Computed values

r2SCAN + spin-orbit coupling + a Boltzmann size-effect model predicts that SnNi3 (Pmmn, No. 59) (averaged over orientations, single crystal with fully diffuse surfaces, with the a axis shorter than b) (remark: not checked against measurements; its bulk resistivity comes from a calculation that missed its lab check) has a thin-film resistivity at 295 K and 5 nm thickness of 18.3 uOhm cm, a thin-film resistivity at 295 K and 10 nm thickness of 13.4 uOhm cm, a thin-film resistivity at 295 K and 20 nm thickness of 10.7 uOhm cm and a thin-film resistivity at 295 K and 50 nm thickness of 9.12 uOhm cm.
PBEsol + a Boltzmann size-effect model gives MoPt2 (Immm) ((101) top surface, current along [010], single crystal with fully diffuse surfaces) (remark: not checked against measurements; its bulk resistivity comes from a calculation that missed its lab check; the lattice has imaginary phonons at 295 K in one or more functionals) a thin-film resistivity at 295 K and 5 nm thickness of 31.8 uOhm cm, a thin-film resistivity at 295 K and 10 nm thickness of 24.6 uOhm cm and a thin-film resistivity at 295 K and 20 nm thickness of 20.9 uOhm cm.
r2SCAN + spin-orbit coupling + a Boltzmann size-effect model predicts that C15 ZrMo2 (Fd-3m) (averaged over orientations, single crystal with fully diffuse surfaces) (remark: not checked against measurements; its bulk resistivity comes from a calculation that missed its lab check) has a thin-film resistivity at 295 K and 5 nm thickness of 24.3 uOhm cm, a thin-film resistivity at 295 K and 10 nm thickness of 18.7 uOhm cm, a thin-film resistivity at 295 K and 20 nm thickness of 15.7 uOhm cm and a thin-film resistivity at 295 K and 50 nm thickness of 14.0 uOhm cm.
r2SCAN + a Boltzmann size-effect model gives InPdLi2 (F-43m, No. 216) ((001) top surface, current in that plane and perpendicular to [110], single crystal with fully diffuse surfaces) (remark: not checked against measurements; its bulk resistivity comes from a calculation that missed its lab check) a thin-film resistivity at 295 K and 5 nm thickness of 18.3 uOhm cm, a thin-film resistivity at 295 K and 10 nm thickness of 13.4 uOhm cm and a thin-film resistivity at 295 K and 20 nm thickness of 10.8 uOhm cm.
r2SCAN + spin-orbit coupling + a Boltzmann size-effect model predicts that LiIrAl2 (Fm-3m) (averaged over orientations, single crystal with fully diffuse surfaces) (remark: not checked against measurements; its bulk resistivity comes from a calculation that missed its lab check) has a thin-film resistivity at 295 K and 5 nm thickness of 19.9 uOhm cm, a thin-film resistivity at 295 K and 10 nm thickness of 15.6 uOhm cm, a thin-film resistivity at 295 K and 20 nm thickness of 13.3 uOhm cm and a thin-film resistivity at 295 K and 50 nm thickness of 11.9 uOhm cm.
r2SCAN + a Boltzmann size-effect model predicts that ReBe2 (P63/mmc) (averaged over orientations, single crystal with fully diffuse surfaces) (remark: not checked against measurements; its bulk resistivity comes from a calculation that missed its lab check) has a thin-film resistivity at 295 K and 5 nm thickness of 25.2 uOhm cm, a thin-film resistivity at 295 K and 10 nm thickness of 20.2 uOhm cm, a thin-film resistivity at 295 K and 20 nm thickness of 17.7 uOhm cm and a thin-film resistivity at 295 K and 50 nm thickness of 16.2 uOhm cm.
r2SCAN + a Boltzmann size-effect model predicts that AuGa2 (Fm-3m) ((111) top surface, current along [10-1], single crystal with fully diffuse surfaces) (remark: not checked against measurements; its bulk resistivity comes from a calculation that missed its lab check) has a thin-film resistivity at 295 K and 5 nm thickness of 22.1 uOhm cm, a thin-film resistivity at 295 K and 10 nm thickness of 16.1 uOhm cm and a thin-film resistivity at 295 K and 20 nm thickness of 13.0 uOhm cm.
RPBE + a Boltzmann size-effect model gives Ag2LiGe (Fm-3m, No. 225) (averaged over orientations, single crystal with fully diffuse surfaces) (remark: not checked against measurements; its bulk resistivity comes from a calculation that missed its lab check) a thin-film resistivity at 295 K and 5 nm thickness of 27.8 uOhm cm, a thin-film resistivity at 295 K and 10 nm thickness of 21.6 uOhm cm, a thin-film resistivity at 295 K and 20 nm thickness of 18.4 uOhm cm and a thin-film resistivity at 295 K and 50 nm thickness of 16.6 uOhm cm.
RPBE + a Boltzmann size-effect model gives Ti3B4 (Immm, No. 71) (averaged over orientations, single crystal with fully diffuse surfaces) (remark: not checked against measurements; its bulk resistivity comes from a calculation that missed its lab check) a thin-film resistivity at 295 K and 5 nm thickness of 32.3 uOhm cm, a thin-film resistivity at 295 K and 10 nm thickness of 24.3 uOhm cm, a thin-film resistivity at 295 K and 20 nm thickness of 19.9 uOhm cm and a thin-film resistivity at 295 K and 50 nm thickness of 17.3 uOhm cm.
r2SCAN + a Boltzmann size-effect model predicts that V3PN (Cmcm, No. 63) ((010) top surface, current along [100], single crystal with fully diffuse surfaces) (remark: not checked against measurements; its bulk resistivity comes from a calculation that missed its lab check; the mean free path is too short for Boltzmann transport to be reliable) has a thin-film resistivity at 295 K and 5 nm thickness of 67.9 uOhm cm, a thin-film resistivity at 295 K and 10 nm thickness of 62.5 uOhm cm and a thin-film resistivity at 295 K and 20 nm thickness of 59.9 uOhm cm.
r2SCAN + a Boltzmann size-effect model gives AuCu3-type Sn3Y ((001) top surface, current in that plane and perpendicular to [100], single crystal with fully diffuse surfaces) (remark: not checked against measurements; its bulk resistivity comes from a calculation that missed its lab check; the phonons aren't converged) a thin-film resistivity at 295 K and 5 nm thickness of 38.1 uOhm cm, a thin-film resistivity at 295 K and 10 nm thickness of 32.8 uOhm cm and a thin-film resistivity at 295 K and 20 nm thickness of 30.3 uOhm cm.
r2SCAN + a Boltzmann size-effect model predicts that indium metal (I4/mmm, No. 139) ((101) top surface, current along [010], single crystal with fully diffuse surfaces) has a thin-film resistivity at 295 K and 5 nm thickness of 16.8 uOhm cm, a thin-film resistivity at 295 K and 10 nm thickness of 13.4 uOhm cm and a thin-film resistivity at 295 K and 20 nm thickness of 11.6 uOhm cm.
RPBE + a Boltzmann size-effect model predicts that Al2Mg (I4_1/amd, No. 141) (averaged over orientations, single crystal with fully diffuse surfaces) (remark: not checked against measurements; its bulk resistivity comes from a calculation that missed its lab check) has a thin-film resistivity at 295 K and 5 nm thickness of 13.7 uOhm cm, a thin-film resistivity at 295 K and 10 nm thickness of 10.2 uOhm cm, a thin-film resistivity at 295 K and 20 nm thickness of 8.32 uOhm cm and a thin-film resistivity at 295 K and 50 nm thickness of 7.18 uOhm cm.
r2SCAN + a Boltzmann size-effect model gives Be2Ta3 (P4/mbm, No. 127) ((100) top surface, current along [001], single crystal with fully diffuse surfaces) (remark: not checked against measurements; its bulk resistivity comes from a calculation that missed its lab check; the phonons aren't converged) a thin-film resistivity at 295 K and 5 nm thickness of 26.6 uOhm cm, a thin-film resistivity at 295 K and 10 nm thickness of 23.9 uOhm cm and a thin-film resistivity at 295 K and 20 nm thickness of 22.6 uOhm cm.
PBEsol + a Boltzmann size-effect model gives Cu2LiSi (Fm-3m, No. 225) (averaged over orientations, single crystal with fully diffuse surfaces) (remark: not checked against measurements; its bulk resistivity comes from a calculation that missed its lab check) a thin-film resistivity at 295 K and 5 nm thickness of 13.3 uOhm cm, a thin-film resistivity at 295 K and 10 nm thickness of 9.46 uOhm cm, a thin-film resistivity at 295 K and 20 nm thickness of 7.32 uOhm cm and a thin-film resistivity at 295 K and 50 nm thickness of 5.96 uOhm cm.
r2SCAN + a Boltzmann size-effect model gives Mo3B2 (P4/mbm) ((001) top surface, current in that plane and perpendicular to [100], single crystal with fully diffuse surfaces) (remark: not checked against measurements; its bulk resistivity comes from a calculation that missed its lab check) a thin-film resistivity at 295 K and 5 nm thickness of 27.3 uOhm cm, a thin-film resistivity at 295 K and 10 nm thickness of 22.8 uOhm cm and a thin-film resistivity at 295 K and 20 nm thickness of 20.8 uOhm cm.
r2SCAN + a Boltzmann size-effect model gives In3Mg (Pm-3m, No. 221) ((001) top surface, current along [100], single crystal with fully diffuse surfaces) (remark: not checked against measurements; its bulk resistivity comes from a calculation that missed its lab check) a thin-film resistivity at 295 K and 5 nm thickness of 16.4 uOhm cm, a thin-film resistivity at 295 K and 10 nm thickness of 12.4 uOhm cm and a thin-film resistivity at 295 K and 20 nm thickness of 10.2 uOhm cm.
PBEsol + a Boltzmann size-effect model predicts that GaPtLi2 (F-43m, No. 216) (averaged over orientations, single crystal with fully diffuse surfaces) (remark: not checked against measurements; its bulk resistivity comes from a calculation that missed its lab check) has a thin-film resistivity at 295 K and 5 nm thickness of 16.3 uOhm cm, a thin-film resistivity at 295 K and 10 nm thickness of 12.4 uOhm cm, a thin-film resistivity at 295 K and 20 nm thickness of 10.2 uOhm cm and a thin-film resistivity at 295 K and 50 nm thickness of 8.99 uOhm cm.
r2SCAN + a Boltzmann size-effect model predicts that BeTa2 (I4/mcm, No. 140) ((111) top surface, current along [10-1], single crystal with fully diffuse surfaces) (remark: not checked against measurements; its bulk resistivity comes from a calculation that missed its lab check) has a thin-film resistivity at 295 K and 5 nm thickness of 43.9 uOhm cm, a thin-film resistivity at 295 K and 10 nm thickness of 37.0 uOhm cm and a thin-film resistivity at 295 K and 20 nm thickness of 33.7 uOhm cm.
r2SCAN + a Boltzmann size-effect model predicts that hcp Pb (P63/mmc) ((0001) top surface, current in that plane and perpendicular to [11-20], single crystal with fully diffuse surfaces) (remark: the phonons aren't converged; the lattice has imaginary phonons at 295 K in one or more functionals) has a thin-film resistivity at 295 K and 5 nm thickness of 35.9 uOhm cm, a thin-film resistivity at 295 K and 10 nm thickness of 31.6 uOhm cm and a thin-film resistivity at 295 K and 20 nm thickness of 29.5 uOhm cm.
PBEsol + a Boltzmann size-effect model gives Au3Cu (Pm-3m, No. 221) (averaged over orientations, single crystal with fully diffuse surfaces) (remark: not checked against measurements; its bulk resistivity comes from a calculation that missed its lab check) a thin-film resistivity at 295 K and 5 nm thickness of 14.6 uOhm cm, a thin-film resistivity at 295 K and 10 nm thickness of 10.1 uOhm cm, a thin-film resistivity at 295 K and 20 nm thickness of 7.57 uOhm cm and a thin-film resistivity at 295 K and 50 nm thickness of 5.90 uOhm cm.
r2SCAN + a Boltzmann size-effect model gives α-moly disilicide (I4/mmm, No. 139) ((110) top surface, current in that plane and perpendicular to [1-11], single crystal with fully diffuse surfaces) (remark: not checked against measurements; its bulk resistivity comes from a calculation that missed its lab check) a thin-film resistivity at 295 K and 5 nm thickness of 61.0 uOhm cm, a thin-film resistivity at 295 K and 10 nm thickness of 40.9 uOhm cm and a thin-film resistivity at 295 K and 20 nm thickness of 29.4 uOhm cm.
RPBE + a Boltzmann size-effect model predicts that α-wolfram (averaged over orientations, single crystal with fully diffuse surfaces) has a thin-film resistivity at 295 K and 5 nm thickness of 13.8 uOhm cm, a thin-film resistivity at 295 K and 10 nm thickness of 9.84 uOhm cm, a thin-film resistivity at 295 K and 20 nm thickness of 7.69 uOhm cm and a thin-film resistivity at 295 K and 50 nm thickness of 6.35 uOhm cm.
RPBE + a Boltzmann size-effect model predicts that half-Heusler SnAuMg (averaged over orientations, single crystal with fully diffuse surfaces) (remark: not checked against measurements; its bulk resistivity comes from a calculation that missed its lab check) has a thin-film resistivity at 295 K and 5 nm thickness of 21.2 uOhm cm, a thin-film resistivity at 295 K and 10 nm thickness of 15.5 uOhm cm, a thin-film resistivity at 295 K and 20 nm thickness of 12.4 uOhm cm and a thin-film resistivity at 295 K and 50 nm thickness of 10.4 uOhm cm.